First-principles data

When the reaction [C4H11O2Si]* + Mo(CO)6 → [C4H11O2Si]Mo(CO)5* + CO at a full inhibitor layer of butyltrihydroxysilane (bound by Si(nBu)(OH)3 + H* → SiC4H11O2* + H2O; 2.8 per nm²), less one molecule per cell, on amorphous SiO2 with 4.1×10¹⁴ OH/cm² (1.45 nm² supercell, gas pressure 10 Pa) is calculated with transition-state theory on HSE06-D3(BJ)//r²SCAN+rVV10 (remark: not checked against measurements; one patch of a glass that a learned potential made; the slab has a lower form; with estimated vibrations), the lg(r_net / s⁻¹) per site, competing pathways excluded, T = 150 °C is -7.5, the lg(r_net / s⁻¹) per site, competing pathways excluded, T = 250 °C is -6.1 and the lg(r_net / s⁻¹) per site, competing pathways excluded, T = 350 °C is -5.1.